{"compound": "lone Pd adatom on stepped Ir(111) at the B step (triangular microfacet)", "method": "transition-state theory on r2SCAN+rVV10", "remark": "this method missed its lab check on barriers; the program warned about an electronic state", "per-path rate constant for adatom hopping on the terrace at 25 °C [s⁻¹]": 4.6e+08, "per-path rate constant for adatom hopping on the terrace at 100 °C [s⁻¹]": 2.4e+09, "per-path rate constant for adatom hopping on the terrace at 250 °C [s⁻¹]": 1.6e+10, "per-path rate constant for adatom hopping on the terrace at 400 °C [s⁻¹]": 4.7e+10}
{"compound": "isolated Rh adatom at an Bi-alloyed B-type step edge on Rh(111) (Bi in alternate edge sites)", "method": "transition-state theory on RPBE with PBEsol's prefactor", "remark": "the same calculation in r2SCAN+rVV10 missed its lab check on barriers; the added element's arrangement is assumed", "per-path rate constant for adatom hopping on the terrace at 25 °C [s⁻¹]": 2.8e+09}
{"compound": "Ni/Cu(100), single adatom at a close-packed step", "method": "transition-state theory on RPBE with r2SCAN+rVV10's prefactor", "remark": "the same calculation in r2SCAN+rVV10 missed its lab check on barriers", "per-path rate constant for adatom hopping on the terrace at 25 °C [s⁻¹]": 1.8, "per-path rate constant for adatom hopping on the terrace at 100 °C [s⁻¹]": 550, "per-path rate constant for adatom hopping on the terrace at 250 °C [s⁻¹]": 370000, "per-path rate constant for adatom hopping on the terrace at 400 °C [s⁻¹]": 1.4e+07}
{"compound": "a single Co adatom at a B step (with a triangular microfacet) of Mg(0001)", "method": "transition-state theory on r2SCAN+rVV10", "remark": "this method missed its lab check on barriers; the search for paths was incomplete; the adatom is metastable, as it's lower once it enters or rearranges the surface; a saddle lies slightly off the traced path; only a scale, as the barrier is under 3 kT", "per-path rate constant for adatom hopping on the terrace at 25 °C [s⁻¹]": 1.5e+12, "per-path rate constant for adatom hopping on the terrace at 100 °C [s⁻¹]": 1.7e+12, "per-path rate constant for adatom hopping on the terrace at 250 °C [s⁻¹]": 1.8e+12, "per-path rate constant for adatom hopping on the terrace at 400 °C [s⁻¹]": 1.9e+12}